## tetragonal Pt₂CrAl [P4/mmm]
r²SCAN results
ρλ product along the least favorable axis: 55.7 ×10⁻¹⁶ Ω m²

## tetragonal LaNb₂Al₄ [I4/mmm]
r²SCAN results
ρλ product along the least favorable axis: 16.2 ×10⁻¹⁶ Ω m²